r2SCAN run on Cu2AgSn in Fm-3m finished: formation energy per atom = 0.10 eV/atom
r²SCAN+D4 run on trigonal Bi2Y2As2Se3(0001) slab in P-3m1 finished: specific surface energy = 0.12 J/m2
r2SCAN run on triclinic MoTi5Mg4O16 in P1 finished: volume per atom = 11.1 Å³ per atom
r2SCAN run on Zr6PdPb2 in P-62m finished: formation energy per atom = -0.38 eV/atom